With HSE06 hybrid DFT, we obtain for a (110) film of YScAgCu (about 10 Å thick, with La for the outermost Y) a calculated band-gap energy of 0.00 eV. With HSE06 hybrid DFT, we obtain for PtBrCl2 (C2/c) a calculated band-gap energy of 1.91 eV.